Simulation summary

vacuum-separated ZrO2 (001) slab containing 8 cation planes and constructed from the non-centrosymmetric orthorhombic structure (space group Pca2_1), P ∥ c, OH⁻(ads) on the P+ face and H⁺(ads) on the P− face, 1 of each per 27 Å² cell by r2SCAN+rVV10 (remark: not checked against measurements; rough, as the bare film leaves this phase) -> formation energy per pair of surface charges from the clean film and H2O (negative when energetically favoured) -1.381 eV
vacuum-separated HfO2 (001) slab containing 6 cation planes and constructed from the non-centrosymmetric orthorhombic structure (space group Pca2_1), polar axis c, in-plane lattice relaxed, with areas as cut, with 1 × (OH⁻ added on the positive face and H⁺ added on the negative face) per 26 Å² cell by LDA on r2SCAN+rVV10 geometries (remark: not checked against measurements; rough, as the bare film leaves this phase) -> formation energy per pair of surface charges from the clean film and H2O (negative when energetically favoured) -0.884 eV
vacuum-separated Hf0.5Zr0.5O2 (011) slab containing 8 cation planes and constructed from the non-centrosymmetric orthorhombic structure (space group Pca2_1), polar axis c, Hf and Zr in alternate planes, with 1 × (3 O replaced by 2 N) on each face per 37 Å² cell by PBEsol on r2SCAN+rVV10 geometries (remark: not checked against measurements; includes the effect of the field from its faces' net charge; rough, as the bare film leaves this phase) -> substitution energy relative to the bare film per 3 O replaced with 2 N, with NH3 as reactant and H2O as product (negative if favourable) 4.568 eV